an O vacancy with added H near the interface of amorphous HfO2 on amorphous In3GaZn2O8, 1.2 Å into the amorphous In3GaZn2O8 from interface 1 / HISS (remark: one site in one model; the defect moves or rebonds away from this site; a lower structure may be missing; the passivant doesn't stay bonded at the defect; a nearby site is lower; a lower state of another sort isn't counted; includes a wider rearrangement of the stack; its depth differs with its charge; not checked against measurements) / binding energy (positive if bound) relative to a free H atom (Fermi level at the VBM of amorphous In3GaZn2O8): 3.53 eV
O on As's site with added H near the interface of Al2O3 on As-terminated In0.5Ga0.5As(001), 4.4 Å into the In0.5Ga0.5As from interface 1, the upper As-terminated (001) face of In0.5Ga0.5As against Al2O3 / HSE (remark: one site in one model; not checked against measurements) / binding energy (positive if bound) relative to a free H atom (charge +1 before and after): 2.44 eV / binding energy (positive if bound) relative to a free H atom (charge 0 before and after): 2.89 eV
Si_Zn-H complex near the a-Al₂O₃/a-InGaZn₄O₇ interface, 2.6 Å into the amorphous InGaZn4O7 from interface 1 / HSE (remark: one site in one model; not checked against measurements) / binding energy (positive if bound) relative to a free H atom (charge +2 before and after): 1.81 eV / binding energy (positive if bound) relative to a free H atom (Fermi level at the CBM of amorphous InGaZn4O7): 2.38 eV
an O vacancy with added H near the interface of amorphous SiO2 on amorphous InGaZnO4 (model 2), 6.6 Å into the amorphous InGaZnO4 from interface 1 / r²SCAN (remark: one site in one model; a nearby site is lower; a lower state of another sort isn't counted; a lower structure may be missing; the passivant doesn't stay bonded at the defect; includes a wider rearrangement of the stack; its depth differs with its charge; not checked against measurements) / binding energy (positive if bound) relative to a free H atom (Fermi level at the VBM of amorphous InGaZnO4): 6.10 eV / binding energy (positive if bound) relative to a free H atom (Fermi level at mid-gap of amorphous InGaZnO4): 5.34 eV
Si dangling bond (backed by three N) with added H near the interface of SiO2 on Si3N4, 2.0 Å into the amorphous Si3N4 from interface 1 / r²SCAN (remark: one site in one model; a lower structure may be missing; not checked against measurements) / binding energy (positive if bound) relative to a free H atom (charge 0 before and after): 4.11 eV / binding energy (positive if bound) relative to a free H atom (Fermi level at the VBM of amorphous Si3N4): 3.70 eV / binding energy (positive if bound) relative to a free H atom (Fermi level at mid-gap of amorphous Si3N4): 4.11 eV / binding energy (positive if bound) relative to a free H atom (Fermi level at the CBM of amorphous Si3N4): 2.77 eV
a Si dangling bond (backed by two O and one Si) with added H near the interface of SiO2 on Si(001) (model 2), 0.9 Å into the amorphous SiO2 from interface 1 / r²SCAN (remark: one site in one model; a nearby site is lower; a lower state of another sort isn't counted; a lower structure may be missing; the same calculation in HSE06 missed its lab check) / binding energy (positive if bound) relative to a free H atom (charge 0 before and after): 3.75 eV
an O vacancy with added H near the interface of amorphous Al2O3 on amorphous InGa3Zn2O8, 2.0 Å into the amorphous Al2O3 from interface 1 / HISS (remark: one site in one model; includes a wider rearrangement of the stack; not checked against measurements) / binding energy (positive if bound) relative to a free H atom (charge +1 before and after): 3.84 eV
an In vacancy with added H near the interface of amorphous Al2O3 on amorphous In3GaZn2O8, 2.3 Å into the amorphous In3GaZn2O8 from interface 1 / r²SCAN (remark: one site in one model; includes a wider rearrangement of the stack; the passivant doesn't stay bonded at the defect; not checked against measurements) / binding energy (positive if bound) relative to a free H atom (Fermi level at the VBM of amorphous In3GaZn2O8): 4.68 eV
Si dangling bond (backed by two Ge and one Si) with added H near the interface of HfO2/SiO2 on Si0.75Ge0.25(001) strained to Si, 0.6 Å into the Si0.75Ge0.25 from interface 4, the lower (001) face of Si0.75Ge0.25 against SiO2 / HSE (remark: one site in one model; a lower structure may be missing; this method missed its lab check) / binding energy (positive if bound) relative to a free H atom (charge 0 before and after): 3.32 eV / binding energy (positive if bound) relative to a free H atom (Fermi level at the VBM of Si0.75Ge0.25): 3.32 eV / binding energy (positive if bound) relative to a free H atom (Fermi level at mid-gap of Si0.75Ge0.25): 3.32 eV / binding energy (positive if bound) relative to a free H atom (Fermi level at the CBM of Si0.75Ge0.25): 2.89 eV
Ti_In-H complex near the amorphous Al₂O₃/bixbyite In₂O₃(001) interface, 3.7 Å into the bixbyite In2O3 from interface 1 / r²SCAN (remark: one site in one model; not checked against measurements) / binding energy (positive if bound) relative to a free H atom (Fermi level at the VBM of bixbyite In2O3): 3.89 eV / binding energy (positive if bound) relative to a free H atom (Fermi level at mid-gap of bixbyite In2O3): 3.05 eV / binding energy (positive if bound) relative to a free H atom (Fermi level at the CBM of bixbyite In2O3): 2.22 eV
Si_Ga-H complex near the a-Al₂O₃/a-InGaZnO₄ interface, 2.1 Å into the amorphous InGaZnO4 from interface 1 / r²SCAN (remark: one site in one model; not checked against measurements) / binding energy (positive if bound) relative to a free H atom (Fermi level at the VBM of amorphous InGaZnO4): 5.17 eV / binding energy (positive if bound) relative to a free H atom (Fermi level at mid-gap of amorphous InGaZnO4): 4.42 eV / binding energy (positive if bound) relative to a free H atom (Fermi level at the CBM of amorphous InGaZnO4): 3.66 eV
N dangling bond (backed by three Ga) with added H near the interface of SiO2 on the polar faces of GaN, 1.0 Å into the GaN from interface 2, the N face, (000-1), of GaN against SiO2 / HISS (remark: one site in one model; a lower structure may be missing; not checked against measurements) / binding energy (positive if bound) relative to a free H atom (charge 0 before and after): 4.95 eV / binding energy (positive if bound) relative to a free H atom (Fermi level at the VBM of GaN): 4.95 eV / binding energy (positive if bound) relative to a free H atom (Fermi level at mid-gap of GaN): 4.95 eV / binding energy (positive if bound) relative to a free H atom (Fermi level at the CBM of GaN): 2.99 eV